Task: estimate the binary-encounter-Bethe (BEB) theory on G0W0 levels//ωB97X-D3(BJ) result for gaseous CH2SiMe3 (name: trimethylsilylmethyl radical) (remark: not checked against measurements).
Answer: electron energy at the peak of the ionisation cross section 68 eV

Q: What does binary-encounter-Bethe (BEB) theory on G0W0 levels//ωB97X-D3(BJ) give for gaseous AsClBr (name: bromochloroarsenic) (remark: not checked against measurements)?
A: The electron energy at the peak of the ionisation cross section is 60 eV.

Q: What does binary-encounter-Bethe (BEB) theory on G0W0 levels//ωB97X-D3(BJ) give for gaseous As(NH2)2 (name: diamidoarsenic) (remark: not checked against measurements)?
A: The electron energy at the peak of the ionisation cross section is 68 eV.

Task: estimate the binary-encounter-Bethe (BEB) theory on G0W0 levels//ωB97X-D3(BJ) result for gaseous SnCl3(OtBu) (name: (tert-butoxo)trichlorotin) (remark: not checked against measurements).
Answer: electron energy at the peak of the ionisation cross section 72 eV

Q: What does binary-encounter-Bethe (BEB) theory on G0W0 levels//ωB97X-D3(BJ) give for gaseous AlPhCl (name: chloro(phenyl)aluminium) (remark: not checked against measurements)?
A: The electron energy at the peak of the ionisation cross section is 66 eV.

Task: estimate the binary-encounter-Bethe (BEB) theory on G0W0 levels//ωB97X-D3(BJ) result for gaseous AlHCl2 (name: dichlorohydridoaluminium) (remark: not checked against measurements).
Answer: electron energy at the peak of the ionisation cross section 65 eV

Q: What does binary-encounter-Bethe (BEB) theory on G0W0 levels//ωB97X-D3(BJ) give for gaseous Ga(SiMe3)Cl2 (name: dichloro(trimethylsilyl)gallium) (remark: not checked against measurements)?
A: The electron energy at the peak of the ionisation cross section is 69 eV.

Task: estimate the binary-encounter-Bethe (BEB) theory on G0W0 levels//ωB97X-D3(BJ) result for gaseous AsMe (name: methylarsenic) (remark: not checked against measurements).
Answer: electron energy at the peak of the ionisation cross section 59 eV